DFT results

- bismuth oxide Bi2O5 (C2/c): HSE energy of formation -0.52 eV/atom
- NiAs-type RhBi (P63/mmc): r²SCAN energy of formation -0.19 eV/atom
- Cu9Al intermetallic (Pmma): r²SCAN shear modulus 54 GPa, Young's modulus 146 GPa
- ordered Bi2Te0.5Se2S0.5 (R-3m): HSE06 with spin-orbit coupling excess of the least direct gap over the band gap by HSE06 with spin-orbit coupling 0.00 eV, narrowing of HSE06's band gap by spin-orbit coupling 0.64 eV
- orthorhombic LaInO3 (Pnma): r²SCAN net moment 0.00 μB/atom
- orthorhombic perovskite yttrium scandate: HSE volume 12.2 Å³/atom
- barium ferrate (Pnma): r2SCAN+rVV10 largest atomic moment 1.27 μB, magnetisation 0.00 T, lead of parallel spins over the best other order -7 meV per magnetic atom
- Mn9Al intermetallic (P4/m): r²SCAN (remark: the magnetic order is undecided) net moment 0.36 μB/atom
- calcium ruthenium oxide Ca2Ru3O8 (R-3m): r²SCAN energy of formation -1.83 eV/atom
- LiSn2O3(OH)3(110) slab (Pmn2_1): r2SCAN+rVV10 ionization energy 6.63 eV
- double perovskite Ba2YBiO6: r²SCAN bulk modulus 128 GPa
- lutetium bismuth oxide LuBiO4 (P4/nbm): r2SCAN+rVV10 net moment 0.00 μB/atom
- ordered Ge0.7Si0.3O2 (Cmmm): r2SCAN, averaged at 300 K, over all directions mean hole mass 1.45 mₑ
- LaCo2Al9 (P6/mmm): r²SCAN net moment 0.00 μB/atom
- lithium magnesium indium oxide Li2Mg5In2O9 (Cm): G0W0 from r2SCAN calculated excess of the least direct gap over the band gap by G0W0, before the exciton 0.17 eV
- Ba3Nb6Si4O26 (P-62m): HSE calculated least direct gap 3.87 eV
- ordered RhIn0.5Ga0.5(103) slab (P4/mmm): r2SCAN+rVV10 surface energy 1.74 J/m2
- NiPt2Sn6 (P-3m1), (0001) surface: RPBE (remark: on (0001), nearest to Pt and Sn) energy of CH4's fragments side by side in RPBE 0.97 eV
- AgBiMnTeO6(10-2) slab (P2_1): r²SCAN ionization energy 4.69 eV
- lanthanum dititanate pyrochlore: HSE calculated least direct gap 4.43 eV, calculated band gap with spin-orbit coupling 4.41 eV; vs lab value: La2Ti2O7 (P21): optical gap 4.0 eV
- molybdenum beryllium carbide MoBe31C16 (I-43m): r²SCAN energy of formation -0.14 eV/atom
- hafnium germanide Hf5Ge3 (P6_3/mcm), (11-22) surface: r²SCAN surface energy 1.87 J/m2
- CaTe (P63/mmc): rev-vdW-DF2 energy of formation -1.67 eV/atom; vs lab value: CaTe (NaCl type, Fm-3m): formation enthalpy -65 kcal/mol (298 K)
- MnFeAl12 (Amm2): r²SCAN density 3.47 g/cm³, energy above competing phases 8 meV/atom, cohesive energy 3.77 eV/atom, states at Fermi level 0.24 per eV per atom
- ordered CdSnSb0.5As1.5(20-1) slab (C2): r2SCAN+rVV10 surface energy 0.70 J/m2
- zirconium molybdenum selenide ZrMoSe (P4/nmm): r²SCAN volume 20.1 Å³/atom
- potassium copper oxide KCuO (I4/mmm): HSE net moment 0.00 μB/atom
- cesium tantalum tungsten nitride CsTaWN4 (P6_3): r2SCAN+rVV10 shear modulus 29 GPa, Young's modulus 71 GPa
- SrScZn3 intermetallic (R-3m): r2SCAN+rVV10 volume 23.3 Å³/atom
- Sr4La5In5Ta2O24 (P-1): r²SCAN energy of formation -2.97 eV/atom
- rubidium copper plutonium chloride Rb7CuPu8Cl48 (P3): r2SCAN+U (remark: the magnetic order is undecided) largest atomic moment 3.41 μB, magnetisation 0.00 T, lead of parallel spins over the best other order 0.0 meV per magnetic atom
- PtHg intermetallic (P4/mmm), (201) surface: r²SCAN work function 4.69 eV